Simulation summary

1. Ti₂TaNbSi₄ [Pmm2]: PET-MAD-S 1.6 (machine-learned potential) volume 15.2 Å³/atom
2. Cd₂SSe [P3m1], uniaxial [11-20] strain of +1.5%: DFT (PBEsol) volume 26.4 Å³/atom